First-principles data

revPBE run on gamma′-Cu₃Al, (100) slab, 4.2 Å film (remark: doubtful: it includes the strain energy of another functional's geometry) finished: surface energy = 1.08 J/m²
r2SCAN run on osbornite (TiN), (001) slab, 6.3 Å film (remark: doubtful: it includes the strain energy of another functional's geometry) finished: surface energy = 1.41 J/m²
WC run on InSc₂N₃ (Immm), (001) slab, 9.6 Å film (remark: doubtful: it includes the strain energy of another functional's geometry) finished: surface energy = 2.70 J/m²
PBE run on ordered Ga₀.₂Al₀.₈P₀.₂As₀.₈ (R3m), (11-20) slab, 8.0 Å film finished: surface energy = 0.69 J/m²
MACE-MPA-0 (machine-learned potential) run on SnHfO4 (Cmmm), (100) surface, 10.2 Å film finished: surface energy = 0.95 J/m²
PET-OMAD-S+D3(BJ) (machine-learned potential) run on InAlSb2 (R3m), (11-20) surface, 4.5 Å film finished: surface energy = 0.66 J/m²
PBE run on ordered Ga₀.₅Al₀.₅P (P3m1), (11-20) slab, 9.7 Å film finished: surface energy = 0.73 J/m²
PBEsol run on MgCdSe2 (P3m1), (11-20) surface, 6.5 Å film (remark: doubtful: it includes the strain energy of another functional's geometry) finished: surface energy = 0.41 J/m²
LDA run on ordered Cd₀.₂Zn₀.₈S (R3m), (11-20) slab, 3.8 Å film (remark: doubtful: it includes the strain energy of another functional's geometry) finished: surface energy = 0.56 J/m²
PBE run on FeB-type TiSi, (001) slab, 10.0 Å film finished: surface energy = 2.43 J/m²
LDA run on phenacite-type Ge₃N₄, (0001) slab, 4.6 Å film finished: surface energy = 2.47 J/m²
LDA run on pyrite-type PdSe₂, (001) slab, 6.2 Å film (remark: doubtful: it includes the strain energy of another functional's geometry) finished: surface energy = 0.64 J/m²
vdW-DF-C09 run on PtNiGe (Pmmn), (100) slab, 4.2 Å film (remark: doubtful: it includes the strain energy of another functional's geometry) finished: surface energy = 1.88 J/m²
PBEsol run on Al₂Cu (P-3m1), (0001) slab, 18.7 Å film (remark: doubtful: it includes the strain energy of another functional's geometry) finished: surface energy = 1.37 J/m²
PBE run on ordered Ba₀.₅Sr₀.₅PtSb₃ (Amm2), (110) slab, 10.6 Å film finished: surface energy = 0.25 J/m²
r2SCAN+rVV10 run on zinc blende AlAs, (110) slab, 6.1 Å film (remark: doubtful: it includes the strain energy of another functional's geometry) finished: surface energy = 1.03 J/m²
SevenNet-l3i5 (machine-learned potential) run on PtNiGe2 (P21/m), (010) surface, 3.6 Å film finished: surface energy = 0.65 J/m²
r2SCAN run on WMoN (I4₁md), (110) slab, 6.0 Å film (remark: doubtful: it includes the strain energy of another functional's geometry) finished: surface energy = 2.89 J/m²
PET-OMat-S (machine-learned potential) run on rock salt ZrN, (001) slab, 6.9 Å film finished: surface energy = 1.15 J/m²
PBE run on quartz (SiO₂) (P3₁21), (0001) slab, 5.5 Å film finished: surface energy = 2.16 J/m² [lab value: SiO2 (quartz, P3121): mean surface energy = 0.78 J/m² (powder)]
revPBE run on B2NP (R3m), (11-20) surface, 8.7 Å film (remark: doubtful: it includes the strain energy of another functional's geometry) finished: surface energy = 0.33 J/m²
PBE run on TiVSi₄ (F222), (110) slab, 6.1 Å film finished: surface energy = 2.32 J/m²
SevenNet-0 (machine-learned potential) run on fcc Ag, (001) slab, 4.1 Å film finished: surface energy = 0.87 J/m² [lab value: Ag (Fm-3m): mean surface energy = 1.14 J/m² (crystal-vapour)]
r2SCAN run on TiGeSi (Fdd2), (100) slab, 3.7 Å film (remark: doubtful: it includes the strain energy of another functional's geometry) finished: surface energy = 1.64 J/m²
LDA run on InGaS₃ (C2/m), (100) slab, 8.0 Å film (remark: doubtful: it includes the strain energy of another functional's geometry) finished: surface energy = 0.47 J/m²
PET-OMat-S (machine-learned potential) run on YbSi (Cmcm), (001) slab, 9.6 Å film finished: surface energy = 1.26 J/m²
PBEsol run on ordered Mg₀.₅Zn₀.₅O (R-3m), (11-20) slab, 9.0 Å film finished: surface energy = 1.89 J/m²
PET-OMAD-S (machine-learned potential) run on AuAgZn₂ (Fm-3m), (110) slab, 6.6 Å film finished: surface energy = 0.95 J/m²
PBE+D3 run on Hg₂ZnTe₃ (Imm2), (010) slab, 20.6 Å film finished: surface energy = 0.35 J/m²
vdW-DF run on LiFe₂ZnAs₂ (Pmma), (110) slab, 5.8 Å film (remark: doubtful: it includes the strain energy of another functional's geometry) finished: surface energy = 1.12 J/m²
LDA run on TaNbN (P4/nmm), (100) slab, 7.8 Å film (remark: doubtful: it includes the strain energy of another functional's geometry) finished: surface energy = 3.02 J/m²
PET-MAD-S 1.6 (machine-learned potential) run on IrSbS (Pmn21), (100) surface, 7.7 Å film finished: surface energy = 1.57 J/m²